Computed values

| compound | case | method | remark | result |
|---|---|---|---|---|
| α-cristobalite SiO2(101) slab bearing 4.9 single silanols (≡Si-OH) per square nanometer of surface | band of the bend of OH bonded to Si (mixed with the Si-O stretch of OH bonded to Si; 3 modes per cell) at the reacting site after the step O-H* + HfBr4 → O-HfBr3* + HBr, computational cell 1.6 nm² in area | r2SCAN+rVV10 | such values missed their lab check in r2SCAN+rVV10; the product may have lower forms; less sure, as it couples to atoms that were held | harmonic wavenumber of the lowest mode in the band 863 cm⁻¹; upper end of the band's harmonic frequency range 896 cm⁻¹; harmonic frequency (E ⊥ surface) 887 cm⁻¹; harmonic vibrational wavenumber for polarisation in the surface plane 873 cm⁻¹ |
| Si(100)-(2×1) with the dangling bond of each dimer atom saturated by H | band of the bend of SiH bonded to three Si (2 modes per cell) at the reacting site before the step Si-H* + BCl3 → Si-BCl2* + HCl, computational cell 1.2 nm² in area | r2SCAN+rVV10 | - | harmonic wavenumber of the lowest mode in the band 613 cm⁻¹; upper end of the band's harmonic frequency range 621 cm⁻¹ |